Crystal, System, Method, Remark, Smallest-magnitude principal value of the ⁷⁵As hyperfine tensor [MHz], ⁷⁵As hyperfine principal component A2 (ordered by magnitude) [MHz], ⁷⁵As hyperfine principal component Azz (largest in magnitude) [MHz]
zinc-blende GaAs, "Ti atom occupying a Ga lattice site (Ti_Ga), charge -1, spin 1, about Td symmetry, nucleus: As with 4 Ga at 2.44 to 2.45 Å, 6.21 Å from the atom with the most spin, mean of 12 alike", HSE06 hybrid DFT, the isotropic part lacks core polarization; in a test radical the isotropic part was over 25% off the all-electron value, 1.65, 1.70, 2.32